With r2SCAN on HSE06 geometries, we obtain for a Fe-on-Ga substitution neighboring an As-on-N substitution in wurtzite GaN [P63mc, No. 186] (charge 0, spin 5/2, about C3v symmetry, nucleus: Ga with 4 N at 1.93 to 1.97 Å, 2.89 Å from the atom with the most spin, mean of 3 alike) (remark: the isotropic part lacks core polarization; in a test radical the isotropic part was over 25% off the all-electron value) an isotropic hf interaction constant a of ⁶⁹Ga of 5.93 MHz and a ⁶⁹Ga anisotropic hyperfine parameter b (A∥ = a + 2b) of 0.81 MHz.
With HSE06 hybrid DFT, we obtain for a Ga-site vacancy neighboring a Ca-on-Ga substitution in monoclinic Ga2O3 (charge -1, spin 1/2, on the Ga site with 4 O at a mean 1.84 Å and the Ga site with 6 O at a mean 2.00 Å, about C1 symmetry, nucleus: Ga with 6 O at 1.93 to 2.18 Å, 2.18 Å from the atom with the most spin) (remark: the isotropic part lacks core polarization) an isotropic hf interaction constant a of ⁶⁹Ga of -12.0 MHz and a ⁶⁹Ga anisotropic hyperfine parameter b (A∥ = a + 2b) of 1.87 MHz.
Calculations on a Hf-on-Ga substitution in zinc-blende GaAs (charge 0, spin 1/2, about D2 symmetry, nucleus: Ga with 4 As at 2.44 to 2.46 Å, 4.06 Å from the atom with the most spin, mean of 4 alike) with HSE06 hybrid DFT (remark: the isotropic part lacks core polarization) yield an isotropic hf interaction constant a of ⁶⁹Ga of 15.4 MHz and a ⁶⁹Ga anisotropic hyperfine parameter b (A∥ = a + 2b) of 0.32 MHz.